Simulation summary

Calculations on a C atom (in C5O5W; bonded to O and W; C-O 1.13 Å, C-W 2.04 Å) of the adsorbed product of the step W(CO)6 → W(CO)5* + CO* on pristine Pt(111) (coverage 0.94 per nm²) with r²SCAN on r²SCAN+rVV10 geometries (remark: the program warned about the relaxation's electronic state; the product may have lower forms) yield a C Bader charge (ground state) of 0.98 e.
Calculations on an In atom (with a share of the trapped electrons; neighbours O at 2.12, 2.17, 2.29 and 2.48 Å; nearest metal Ga at 2.58 Å; 2.09 Å from the defect) at an O vacancy holding one H (charge -1; as H on metal; the missing O was bonded to 1 In and 2 Ga; nearest metals Ga at 1.8 Å, In at 2.1 Å, Ga at 2.1 Å, Ga at 3.4 Å and Ga at 3.6 Å) in amorphous In-Ga oxide (In:Ga = 1:5) with HSE06 on r²SCAN geometries (remark: such values missed their lab check, which had only other elements; a learned potential made the glass; metals trap two of the electrons, and in HSE06 such forms are almost never as stable as charge +1; the sign means little, as η is near 1) yield a ¹¹⁵In quadrupolar coupling constant C_Q of -320 MHz and an electric-field-gradient (EFG) asymmetry η of 0.92.
With HSE06, we obtain for Pd at an interstitial site ($\mathrm{Pd_{i}}$) in zircon (ZrSiO$_4$) (remark: a further charge may be stable; a lower state may be missing; a charge may not be stable; the carriers may be the host's own; this method missed its lab check) a lower end of the stable charge-state range of -3 e.
With r²SCAN on HSE06 geometries, we obtain for the Mg–N complex ($\mathrm{Mg_{Ga}}$–$\mathrm{N_{O}}$) in monoclinic gallium oxide (charge +3, spin 1/2, on the O site with 3 Ga at a mean 1.91 Å and the Ga site with 6 O at a mean 2.00 Å, about C1 symmetry, nucleus: Ga with 4 O at 1.79 to 2.03 Å, 2.76 Å from the atom with the most spin) a ⁶⁹Ga quadrupole coupling constant of 60.1 MHz and a spin density integrated over the atom's Voronoi cell of 0.009 electrons.